Calculated properties

Compound & Space group & System & Functional & Remark & Result \\
\hline
MoP & P-6m2 & Cd dissolved, rich limits set by the pure elements or spontaneous vacancies, ignoring other compounds & optB86b-vdW on r2SCAN geometries & the same calculation in r2SCAN missed its lab check & equilibrium activation energy of diffusion by P vacancies, from its most stable site (Mo-rich) 3.52 eV; equilibrium activation energy of diffusion by P vacancies, from its most stable site (P-rich) 6.41 eV \\
alpha-Al2O3 & R-3c & La on Al's site next to La on Al's site, charge +1, spin 1/2, about C1 symmetry, nucleus: La with 10 O at 2.15 to 3.01 Å, part of the defect, 4.11 Å from the atom with the most spin & DD-PBE0 on HSE06 geometries & - & net spin on the atom (in its Voronoi cell) 0.027 electrons \\
stibnite Sb$_2$S$_3$ & Pnma & In atom occupying a Sb lattice site, on the 4c site with 5 S neighbours at a mean 2.70 Å & r2SCAN+rVV10 with HSE06 band edges & - & transition level above valence band (0/-2) 1.46 eV; transition level below conduction band (0/-2) 0.37 eV \\
monoclinic HfO2 & P21/c & S on O's site next to Ti on Hf's site, charge -2, spin 1, on the O site with 3 Hf at a mean 2.08 Å, about C1 symmetry, nucleus: Hf with 6 O at 2.05 to 2.32 Å and 1 S at 2.36 Å, 4.42 Å from the atom with the most spin & r2SCAN on HSE06 geometries & - & net spin on the atom (in its Voronoi cell) 0.021 electrons \\
amorphous indium gallium zinc oxide with an atomic ratio of In:Ga:Zn = 10:1:1 & - & In atom (neighbours O at 2.06, 2.07, 2.12, 2.16 and 2.17 Å; nearest metal In at 3.14 Å; 4.66 Å from the defect) at an O vacancy holding one H (charge 0; as H on metal; the missing O was bonded to 3 In and 1 Ga; nearest metals Ga at 1.8 Å, In at 2.3 Å, In at 2.5 Å, In at 2.8 Å and In at 3.5 Å) & LAK on r2SCAN geometries & not checked against measurements; a learned potential made the glass; it may ionize in a larger cell; the isotropic part lacks core polarization; this form is never the stable one in HSE06 & isotropic ¹¹⁵In hyperfine coupling 89.0 MHz; principal ¹¹⁵In hyperfine value (smallest in size) 84.0 MHz; principal ¹¹⁵In hyperfine value (middle in size) 85.0 MHz; principal ¹¹⁵In hyperfine value (largest in size) 98.0 MHz \\
gallium zinc oxide (amorphous, 1 Ga per 1 Zn) & - & 13 O atoms (those within 4 Å of the defect) at interstitial H (charge -1; as H on metal; nearest metals Zn at 1.7 Å, Zn at 1.7 Å, Zn at 3.2 Å, Ga at 3.3 Å and Ga at 3.3 Å) & r²SCAN & not checked against measurements; a learned potential made the glass; usually not the lowest form at this charge; without the cell's charged background, about 0.2 eV higher per unit of positive charge & mean initial-state O 1s binding-energy shift (relative to the same atoms without the defect) -0.14 eV \\
dissociation of adsorbed RhH(CO)$_4$ into adsorbed Rh(CO)$_4$ and H on NH-precovered Rh(111) (6.0 NH per nm²) & - & 1.01 nm² cell & rev-vdW-DF2 & this method missed its lab check on clean surfaces' barriers; the layer rearranges into a higher form than its reference, and a lower one may exist; the clean surface's value is doubtful; the top lies below the separated reactants or products & energy of the transition state less that on the clean surface, both relative to the gas 0.70 eV \\
alpha-Ge & - & P–Sb defect pair ($\mathrm{P_{Ge}}$–$\mathrm{Sb_{Ge}}$), net spin 0 μB at charge +2 and 1 μB at charge +1 & DD-r2SCAN & one charge is never the lowest (negative U); the pair isn't bound at some charges & mass-weighted displacement ΔQ between the charge states (+2/+1) 2.59 amu^½ Å; largest displacement of an atom between the charge states (+2/+1) 0.23 Å \\
gas-phase dissociative electron attachment e⁻ + GeMe3(O2CH) → GeMe3 + O2CH⁻ & - & - & CCSD(T)//ωB97X-D3(BJ) & not checked against measurements & thermochemical threshold energy at 0 K 1.18 eV \\
vapor-phase BCl$_3$ addition to MoOCl$_3$ producing Mo(BCl$_2$O)Cl$_4$ & - & - & PW6B95-D3(BJ)//ωB97X-D3(BJ) & not checked against measurements & reaction enthalpy at 298 K -40.2 kJ/mol \\
methyl alcohol adsorbed on a bare (100)-oriented NiO substrate & - & coverage 0.73 per nm², intact & r2SCAN+rVV10 & no Hubbard U & deformation energy of the surface 0.06 eV; deformation energy of the adsorbate 0.01 eV; interaction energy of the deformed adsorbate and surface -0.94 eV; nonlocal dispersion term of the adsorption energy -0.20 eV; zero-point energy change on adsorption 0.06 eV; highest harmonic wavenumber of the adsorbate 3668 cm-1 \\
adsorbed Si$_2$Cl$_6$ → adsorbed SiCl$_2$SiCl$_3$ + adsorbed Cl on Ni/Si-terminated NiSi(111) bearing 1.9 acac ligands per nm² & - & 1.54 nm² cell, acac: acetylacetonate & harmonic transition-state theory on r2SCAN+rVV10//rev-vdW-DF2 & the same calculation in rev-vdW-DF2 missed its lab check on clean surfaces' barriers; may be too fast, as any rise to the separated fragments isn't counted & log10 of the forward rate constant in s⁻¹ (200 °C) 2.3; log10 of the forward rate constant in s⁻¹ (300 °C) 4.0; log10 of the forward rate constant in s⁻¹ (400 °C) 5.2; log10 of the reaction probability per collision from the gas (300 °C, if the layer doesn't block it) -7.6 \\
ordered Hf$_{0.5}$Zr$_{0.5}$O$_2$ & Pc & Si–O defect pair ($\mathrm{Si_{Hf}}$–$\mathrm{O_{i}}$), polar orthorhombic phase, Hf and Zr in alternate (001) planes, charge -1, spin 1/2, about C1 symmetry, nucleus: O with 1 Si at 1.76 Å, 1 Hf at 2.18 Å and 1 Zr at 2.37 Å, 2.49 Å from the atom with the most spin & PBEsol on HSE06 geometries & this charge is never the stable one & isotropic ¹⁷O hyperfine coupling a -10.1 MHz; axial ¹⁷O hyperfine coupling b (A∥ = a + 2b) -8.29 MHz; quadrupole coupling eQVzz/h of ¹⁷O -3.75 MHz; net spin on the atom (in its Voronoi cell) 0.051 electrons \\
α-cristobalite SiO$_2$(101) with 4.9 Q3 silanols (single Si-OH) per nm² & - & reaction O-WF5* + AlEt3 → O-WEtF4* + AlEt2F (ligand swap with a co-reactant; following O-H* + WF6 → O-WF5* + HF; the grafted W is bonded to one O of the surface), 1.63 nm² cell & transition-state theory on HSE06-D3(BJ)//r2SCAN+rVV10 with a ωB97M-V cluster correction & not checked against measurements; the products lie above the transition state & log10 of the rate constant of crossing the barrier in s⁻¹ (from the adsorbed state, 100 °C) 3.1; log10 of the rate constant of crossing the barrier in s⁻¹ (from the adsorbed state, 200 °C) 4.9; log10 of the rate constant of crossing the barrier in s⁻¹ (from the adsorbed state, 300 °C) 6.1; log10 of the rate constant of crossing the barrier in s⁻¹ (from the adsorbed state, 400 °C) 7.0 \\
Si–Si bond rupture in aqueous medium with HF$_2$⁻ as the etching species (silicon represented by the cluster SiF$_3$–SiH(SiH$_3$)$_2$) & - & 3 further explicit waters, etchant at 1 mol/L, associative path & ωB97M-V/SMD//B3LYP-D4 & this method missed its lab check; in ωB97M-V/SMD it lies below a neighboring minimum, so is no barrier from that side & Gibbs energy of the first transition state relative to the separated reactants (Si-F forms and H transfer, 25 °C) 20.2 kJ/mol \\
gaseous AlMe2(tBu) & - & name: (tert-butyl)dimethylaluminium & G0W0@ωB97X-D3(BJ)//ωB97X-D3(BJ) & - & binding energy of occupied level 1 (counted from the highest, with levels of like energy grouped) 8.9 eV \\